Simulation summary

compound  symmetry  system  method  remark  result  measured
hexagonal Ca3NiAl3Si2(10-10) surface  P-62m  11.8 Å thick layer  r2SCAN+rVV10  -  work function 3.07 eV  -
Pb3O4  P42/mbc  -  r²SCAN  -  lattice constant a 8.902 Å; lattice constant c 6.646 Å  a = 8.82, c = 6.59 Å (minium)
triclinic NaIBr3  P-1  -  WC  -  hole mass (harmonic mean over directions) 1.473 m_e  -
orthorhombic BaPt2P  Fddd  -  OFR2  -  computed band gap 0.00 eV  -
BaAg2HfSe4  I222  (001) surface, 12.7 Å film  rMS-RPBEl  -  electron affinity 3.47 eV  -
Ba2Pd6SnP  R-3m  -  r2SCAN+SOC  doubtful: the average over energy may be far from the value at the Fermi level itself, and can even change the other way  density of states within about 0.4 eV of the Fermi level 0.368 states/eV per atom  -
Al5As3Se3  Pm  neutral As interstitial, 33-atom cell  rVV10  -  net spin moment of the cell 0.999 μB; largest spin moment on one atom 0.233 μB  -
rhombohedral MoCo3Ge4  R3  -  rMS-RPBEl  -  density of states within about 0.4 eV of the Fermi level 0.610 states/eV per atom; spin polarisation near the Fermi level -17.60 %; largest spin moment on one atom 0.856 μB  -